Calculated properties

With ωB97X-D3(BJ), we obtain for gaseous Mo(EtCp)(CO)2(NO)⁺ (doublet, cation of: dicarbonyl(ethylcyclopentadienyl)(nitrosyl)molybdenum) a shortest central atom–ligand distance d(Mo–C) of 2.110 Å, a longest Mo–C distance from the central atom to a ligand of 2.347 Å, an interatomic distance d(Mo-N) of 1.804 Å, an angle between two Mo–C bonds of 97 degrees, a smallest C-Mo-EtCp angle of 121 degrees and a largest C-Mo-EtCp angle of 122 degrees.
With ωB97X-D3(BJ), we obtain for gaseous Mo(C4H6)(CO)4 (name: (butadiene)tetracarbonylmolybdenum) a shortest central atom–ligand distance d(Mo–C) of 2.007 Å, a longest Mo–C distance from the central atom to a ligand of 2.383 Å, a smallest C–Mo–C bond angle of 83 degrees, a max. bond angle C-Mo-C of 163 degrees, a smallest C-Mo-C4H6 angle of 97 degrees and a largest C-Mo-C4H6 angle of 131 degrees.
With PBE0-D3(BJ), we obtain for gaseous Mo(C2H4)(CO)5 a shortest Mo-C bond length (center to ligand) of 1.994 Å, a maximum Mo-C distance between the central atom and its ligands of 2.424 Å, a q(Mo) of the central atom, IAO of 0.28 e and a net Bader charge on the Mo center of 1.30 e.
Calculations on gaseous MoCp2H2⁻ (doublet, anion of: bis(cyclopentadienyl)dihydridomolybdenum) with ωB97X-D3(BJ) (remark: the ion is at best metastable) yield a shortest central atom–ligand distance d(Mo–C) of 2.183 Å, a longest Mo–C distance from the central atom to a ligand of 2.782 Å, a r(Mo-H) (center to ligand) of 1.714 Å, a centroid–Mo–centroid angle of the Cp rings of 130 degrees, a θ_min(Cp–Mo–H) of 108 degrees and a Cp-Mo-H angle (max.) of 111 degrees.
Calculations on gaseous MoCp2F⁻ (singlet, anion of: bis(cyclopentadienyl)fluoromolybdenum) with ωB97X-D3(BJ) yield a shortest central atom–ligand distance d(Mo–C) of 2.209 Å, a longest Mo–C distance from the central atom to a ligand of 2.309 Å, an interatomic distance d(Mo-F) of 2.065 Å, a centroid–Mo–centroid angle of the Cp rings of 147 degrees and a ∠Cp–Mo–F of 106 degrees.
With ωB97X-D3(BJ), we obtain for gaseous MoCpH(CO)3⁻ (doublet, rearranged, anion of: tricarbonyl(cyclopentadienyl)hydridomolybdenum) a shortest Mo–C interatomic distance of 1.930 Å.
With ωB97X-D3(BJ), we obtain for gaseous Mo(PhEt)(CO)3⁺ (doublet, cation of: tricarbonyl(ethylbenzene)molybdenum) a shortest central atom–ligand distance d(Mo–C) of 2.026 Å, a longest Mo–C distance from the central atom to a ligand of 2.407 Å, a smallest C–Mo–C bond angle of 83 degrees, a max. bond angle C-Mo-C of 96 degrees, a smallest C-Mo-PhEt angle of 121 degrees and a largest C-Mo-PhEt angle of 129 degrees.
With ωB97X-D3(BJ), we obtain for gaseous MoCp(OH)⁻ (doublet, anion of: (cyclopentadienyl)(hydroxo)molybdenum) a shortest central atom–ligand distance d(Mo–C) of 2.165 Å, a longest Mo–C distance from the central atom to a ligand of 2.347 Å, an interatomic distance d(Mo-O) of 1.920 Å and a ∠Cp–Mo–O of 173 degrees.